Computed values

Task: estimate the r²SCAN result for the TiOs–β-Ga2O3 (001) interface.
Answer: interfacial energy -1.57 J/m2